Computed values

the reaction TaNCl2* → TaCl2* + N* on N-terminated ε-TaN(10-11); r²SCAN+rVV10//rev-vdW-DF2 (remark: this method puts whole depositions too far uphill); reaction energy (each species adsorbed separately) 1.22 eV
amorphous Si3N4 with surface densities of 4.3 NH2 and 4.3 NH per nm², reaction [C2H2N3]* + HfCp(NMe2)3 → NMe2* + [C2H2N3]Hf(C5H5)(NMe2)2 (HfCp(NMe2)3 = (cyclopentadienyl)tris(dimethylamido)hafnium) at a full inhibitor layer of 1,2,4-triazole (bound by triazole + NH2* → C2H2N3* + NH3; 3.4 per nm²), less one molecule per cell,, 1.16 nm² cell; ωB97M-V//r²SCAN+rVV10 (remark: not checked against measurements; its edge-sharing tetrahedra may be unusually reactive; one patch of a glass that a learned potential made; the slab has a lower form); reaction energy (from the separated reactants to the adsorbed products) -1.52 eV; reaction energy (from the separated reactants to the separated products) -0.81 eV
amorphous HfO2 surface with an OH density of 6.7 nm⁻², reaction OH* + FC6H4NH2 → C6H5FN* + H2O, 1.19 nm² cell; HSE06-D3(BJ)//r²SCAN+rVV10 (remark: not checked against measurements; one patch of a glass that a learned potential made); reaction energy (from the separated reactants to the adsorbed products) -0.48 eV; reaction energy (from the separated reactants to the separated products) 0.39 eV; reaction energy (from the separated reactants to the separated products, with the surface annealed) 0.04 eV; desorption energy of the gaseous product 0.87 eV
SiF3CH3* → CH3* + SiF3* on the Si-terminated C49-TiSi2(021) surface (a < c < b); rev-vdW-DF2 (remark: not checked against measurements); reaction energy (each species adsorbed separately) -0.56 eV